Computed values

Al2GaInN4 (P3m1, trigonal); r2SCAN (remark: doubtful: it includes the strain energy of another functional's geometry); formation energy: -0.95 eV per atom
TlCsClF2 (Imm2, orthorhombic); PBE; formation energy: -1.94 eV per atom
SrHfO3 (P4/mbm); PBE (remark: doubtful: it includes the strain energy of another functional's geometry); formation energy: -3.39 eV per atom; vs measured: SrHfO3 (monoclinic): formation enthalpy = -1783.6 kJ/mol (298 K)
FeMn3La4Si4 (Pmm2, orthorhombic); PBEsol; formation energy: -0.54 eV per atom
Mg5S4Se (R3m); WC (remark: doubtful: it includes the strain energy of another functional's geometry); formation energy: -1.38 eV per atom
InSbPAs (Pmm2); PBEsol; formation energy: 0.00 eV per atom
Ni6Y3Si2 (Im-3m, cubic); PBE; formation energy: -0.66 eV per atom
CrVMgO4 (Imma, orthorhombic); PBEsol; formation energy: -2.38 eV per atom